DFT results

DFT (LDA) gives monoclinic P21/c HfO2 co-doped with Ga (12.5%) and Ta (12.5%) on the cation sublattice (stress-free, one quasi-random Hf24Ga4Ta4O64 cell) (remark: not checked against measurements) an energy referenced to the polar Pca21 structure of -53.2 meV per formula unit.

DFT (r2SCAN) predicts that the tetragonal P42/nmc phase of HfO2 with 6.25% of the O sublattice left vacant without charge compensation (stress-free, Hf32O60 cell) (remark: the same calculation in r2SCAN+rVV10 missed its lab check; the tetragonal cell is distorted, and is tetragonal only on average) has an energy referenced to the polar Pca21 structure of 59.8 meV per formula unit.

DFT (PBEsol) gives monoclinic (P21/c) ZrO2 where La and Gd occupy 6.25% and 6.25% of the cation sites and compensating vacancies occupy 3.12% of the O sites (stress-free, one quasi-random Zr28La2Gd2O62 cell) (remark: not checked against measurements; the polar phase is strongly distorted) an energy referenced to the polar Pca21 structure of -14.3 meV per formula unit.

HSE06 on r²SCAN+rVV10 geometries predicts that antipolar orthorhombic Pbca Hf0.5Zr0.5O2 with a gallium cation fraction of 18.8% and a compensating oxygen-vacancy concentration of 4.69% of O sites (stress-free, one quasi-random Hf13Zr13Ga6O61 cell) (remark: not checked against measurements) has an energy referenced to the polar Pca21 structure of -2.5 meV per formula unit.

DFT (LDA) gives vacancy-compensated antipolar Pbca-HfO2 (6.25 cation% Gd, 3.12 cation% Ce, 1.56% of O sites vacant) (stress-free, one quasi-random Hf29Gd2CeO63 cell) (remark: not checked against measurements) an energy referenced to the polar Pca21 structure of -9.1 meV per formula unit.

DFT (r2SCAN) gives antipolar orthorhombic Pbca ZrO2 with a cobalt cation fraction of 9.38% and a compensating oxygen-vacancy concentration of 4.69% of O sites (stress-free, one quasi-random Zr29Co3O61 cell) (remark: not checked against measurements) an energy referenced to the polar Pca21 structure of -13.5 meV per formula unit.

DFT (LDA) predicts that cation-anion co-doped m-ZrO2 (P21/c), Nb on 3.12% of cation sites, N on 1.56% of anion sites (stress-free, one quasi-random Zr31NbO63N cell) (remark: not checked against measurements) has an energy referenced to the polar Pca21 structure of -42.9 meV per formula unit.

DFT (r2SCAN) gives t-phase ZrO2 (P42/nmc) doped with 6.25% Sc (cation-site basis) and 3.12% F (anion-site basis) (stress-free, one quasi-random Zr30Sc2O62F2 cell) (remark: the same calculation in r2SCAN+rVV10 missed its lab check) an energy referenced to the polar Pca21 structure of 36.2 meV per formula unit.

DFT (LDA) gives Ca-substituted Pbca ZrO2 (3.12% of cation sites) carrying both compensating (1.56%) and uncompensated (1.56%) vacancies on the O sublattice (stress-free, one quasi-random Zr31CaO62 cell) (remark: not checked against measurements) an energy referenced to the polar Pca21 structure of -11.0 meV per formula unit.

DFT (PBEsol) predicts that Sr-doped monoclinic Hf0.5Zr0.5O2 (P21/c) with Sr on 3.12% of cation sites and charge-compensating vacancies on 1.56% of O sites (stress-free, one quasi-random Zr16Hf15SrO63 cell) (remark: not checked against measurements) has an energy referenced to the polar Pca21 structure of -42.2 meV per formula unit.

r²SCAN+rVV10 gives Nb/N co-doped Hf0.5Zr0.5O2 (antipolar o-phase, Pbca, 12.5% Nb on cation sites, 6.25% N on anion sites) (stress-free, one quasi-random Hf14Zr14Nb4O60N4 cell) (remark: not checked against measurements) an energy referenced to the polar Pca21 structure of -6.6 meV per formula unit.

DFT (LDA) predicts that P42/nmc-phase HfO2 with 3.12% Al and 3.12% Gd cation substitution, compensated by vacancies on 1.56% of the O sites (stress-free, one quasi-random Hf30AlGdO63 cell) (remark: the same calculation in r2SCAN+rVV10 missed its lab check; the tetragonal cell is distorted, and is tetragonal only on average) has an energy referenced to the polar Pca21 structure of 14.1 meV per formula unit.

HSE06 on r²SCAN+rVV10 geometries predicts that monoclinic (P21/c) ZrO2 with Dy on 18.8% of the cation sites and compensating vacancies on 4.69% of the O sites (stress-free, one quasi-random Zr26Dy6O61 cell) (remark: not checked against measurements; the polar phase is strongly distorted; a more distorted form of the stress-free polar phase is lower) has an energy referenced to the polar Pca21 structure of -35.7 meV per formula unit.

r²SCAN+rVV10 predicts that Sn-substituted Pbca HfO2 (antipolar orthorhombic), Sn/(all cations) = 6.25% (stress-free, one quasi-random Hf30Sn2O64 cell) (remark: not checked against measurements) has an energy referenced to the polar Pca21 structure of -18.5 meV per formula unit.

DFT (r2SCAN) predicts that Lu,Nb co-doped antipolar orthorhombic Pbca Hf0.5Zr0.5O2 with 12.5% Lu and 12.5% Nb on the cation sites (stress-free, one quasi-random Hf12Zr12Lu4Nb4O64 cell) (remark: not checked against measurements) has an energy referenced to the polar Pca21 structure of -10.8 meV per formula unit.

DFT (LDA) gives tetragonal (P42/nmc) Hf0.5Zr0.5O2 with Gd on 12.5% of the cation sites, Ge on 6.25% of the cation sites and compensating vacancies on 3.12% of the O sites (stress-free, one quasi-random Hf13Zr13Gd4Ge2O62 cell) (remark: the same calculation in r2SCAN+rVV10 missed its lab check) an energy referenced to the polar Pca21 structure of -54.2 meV per formula unit.

HSE06 on r²SCAN+rVV10 geometries predicts that monoclinic (P21/c) Hf0.5Zr0.5O2 with Ce on 3.12% of the cation sites (stress-free, one quasi-random Zr16Hf15CeO64 cell) (remark: not checked against measurements) has an energy referenced to the polar Pca21 structure of -58.9 meV per formula unit.

HSE06 on r²SCAN+rVV10 geometries predicts that antipolar orthorhombic Pbca ZrO2 with an yttrium cation fraction of 6.25% and a compensating oxygen-vacancy concentration of 1.56% of O sites (stress-free, one quasi-random Zr30Y2O63 cell) (remark: not checked against measurements) has an energy referenced to the polar Pca21 structure of -2.7 meV per formula unit.

DFT (PBEsol) gives antipolar orthorhombic (Pbca) ZrO2 with Sb on 12.5% of the cation sites and compensating vacancies on 3.12% of the O sites (stress-free, one quasi-random Zr28Sb4O62 cell) (remark: not checked against measurements) an energy referenced to the polar Pca21 structure of 15.0 meV per formula unit.

DFT (LDA) predicts that tetragonal (P42/nmc) HfO2 with Mg on 3.12% of the cation sites and compensating vacancies on 1.56% of the O sites (stress-free, one quasi-random Hf31MgO63 cell) (remark: the same calculation in r2SCAN+rVV10 missed its lab check) has an energy referenced to the polar Pca21 structure of 49.1 meV per formula unit.

r²SCAN+rVV10 gives monoclinic (P21/c) ZrO2 with Gd on 6.25% of the cation sites and F on 3.12% of the anion sites (stress-free, one quasi-random Zr30Gd2O62F2 cell) (remark: not checked against measurements) an energy referenced to the polar Pca21 structure of -23.0 meV per formula unit.

DFT (r2SCAN) predicts that t-phase HfO2 (P42/nmc) doped with 3.12% V (cation-site basis) and 1.56% N (anion-site basis) (stress-free, one quasi-random Hf31VO63N cell) (remark: the same calculation in r2SCAN+rVV10 missed its lab check; the tetragonal cell is distorted, and is tetragonal only on average) has an energy referenced to the polar Pca21 structure of 56.0 meV per formula unit.

r²SCAN+rVV10 predicts that antipolar orthorhombic (Pbca) ZrO2 with Ni on 6.25% of the cation sites and compensating vacancies on 3.12% of the O sites (stress-free, one quasi-random Zr30Ni2O62 cell) (remark: not checked against measurements) has an energy referenced to the polar Pca21 structure of -8.0 meV per formula unit.

DFT (r2SCAN) gives vacancy-compensated antipolar Pbca-ZrO2 (6.25 cation% Y, 6.25 cation% Gd, 3.12% of O sites vacant) (stress-free, one quasi-random Zr28Y2Gd2O62 cell) (remark: not checked against measurements; a more distorted form of the stress-free polar phase is lower) an energy referenced to the polar Pca21 structure of -15.4 meV per formula unit.

DFT (PBEsol) gives Gd-doped monoclinic HfO2 (P21/c) with Gd on 12.5% of cation sites and charge-compensating vacancies on 3.12% of O sites (stress-free, one quasi-random Hf28Gd4O62 cell) (remark: not checked against measurements) an energy referenced to the polar Pca21 structure of -30.5 meV per formula unit.

DFT (r2SCAN) gives cation-anion co-doped m-ZrO2 (P21/c), Nb on 12.5% of cation sites, N on 6.25% of anion sites (stress-free, one quasi-random Zr28Nb4O60N4 cell) (remark: not checked against measurements) an energy referenced to the polar Pca21 structure of -60.4 meV per formula unit.

r²SCAN+rVV10 gives Gd,Ta co-doped antipolar orthorhombic Pbca ZrO2 with 12.5% Gd and 12.5% Ta on the cation sites (stress-free, one quasi-random Zr24Gd4Ta4O64 cell) (remark: not checked against measurements) an energy referenced to the polar Pca21 structure of -11.0 meV per formula unit.

DFT (PBEsol) gives Lu,Ta co-doped antipolar orthorhombic Pbca HfO2 with 3.12% Lu and 3.12% Ta on the cation sites (stress-free, one quasi-random Hf30LuTaO64 cell) (remark: not checked against measurements) an energy referenced to the polar Pca21 structure of -16.9 meV per formula unit.

DFT (PBEsol) gives the tetragonal polymorph of ZrO2 (P42/nmc) with 12.5% of its cations replaced by Ge so that one cation plane normal to the polar phase's a axis is filled before the adjacent one is started (stress-free, Zr28Ge4O64 cell) (remark: the same calculation in r2SCAN+rVV10 missed its lab check) an energy referenced to the polar Pca21 structure of 8.5 meV per formula unit.

DFT (PBEsol) gives the tetragonal polymorph of ZrO2 (P42/nmc) with 12.5% of its cations replaced by Ce so that one cation plane normal to the polar phase's a axis is filled before the adjacent one is started (stress-free, Zr28Ce4O64 cell) (remark: the same calculation in r2SCAN+rVV10 missed its lab check) an energy referenced to the polar Pca21 structure of 5.9 meV per formula unit.

r²SCAN+rVV10 gives antipolar Pbca HfO2 with a cation-site Si fraction of 3.12% and an uncompensated O-site vacancy fraction of 1.56% (stress-free, one quasi-random Hf31SiO63 cell) (remark: not checked against measurements) an energy referenced to the polar Pca21 structure of -10.6 meV per formula unit.

DFT (LDA) predicts that tetragonal (P42/nmc) ZrO2 with Sr on 6.25% of the cation sites and compensating vacancies on 3.12% of the O sites, with the dopants filling adjacent cation planes in turn, normal to the polar phase's b axis (stress-free, Zr30Sr2O62 cell) (remark: the same calculation in r2SCAN+rVV10 missed its lab check) has an energy referenced to the polar Pca21 structure of -38.0 meV per formula unit.